DFT results

Crystal & Space group & Case & Functional & Result \\
\hline
Pb$_3$Zr & No. 139 & - & PBEsol & volume per atom 26 Å³ per atom \\
PbMgCdSn2S5 & Amm2 & - & PBEsol & density of states within about 0.4 eV of the Fermi energy 0.068 states/eV per atom \\
Bi$_3$Se$_4$ & - & free-standing 2D crystal & PBEsol+D3(BJ) & density of states within about 0.2 eV of the Fermi energy 0.321 states/eV per atom \\
Sn4SeSTe2 & P4/mmm & - & PET-OMat-S (machine-learned potential) & bulk modulus K 50 GPa \\
Ti$_2$SrCaO$_6$ & No. 25 & +0.75% uniaxial strain along [100] & r2SCAN & strain-induced change in total energy 0.525 meV per atom; uniaxial stress σ (positive in tension) 1.906 GPa \\
Fe5Co3 & Cmmm & +0.75% biaxial strain in the (001) plane & PBE & volume per atom 12 Å³ per atom \\
GaAlCs$_2$S$_4$ & No. 5 & +2.4% biaxial strain in the (001) plane, other dimensions held & HSE06@PBE & theoretical smallest direct gap 4.179 eV \\
Ge$_5$SSe$_4$ & No. 71 & - & PBEsol & E$_{form}$ -0.2 eV/atom \\
LuSH & No. 129 & - & SevenNet-0 (machine-learned potential) & bulk modulus K 90 GPa \\
GeSnSe4 & - & sheet & r2SCAN & theoretical smallest direct gap 0.658 eV \\
HfSc$_2$O$_5$ & No. 36 & -1.2% uniaxial strain along [100] & MACE-MPA-0 (machine-learned potential) & strain-induced change in total energy 1.107 meV per atom; uniaxial stress σ (positive in tension) -2.135 GPa \\
Sn$_5$SSe$_4$ & No. 166 & - & PET-OMat-S (machine-learned potential) & elastic stiffness coefficient c$_{44}$ 39.27 GPa \\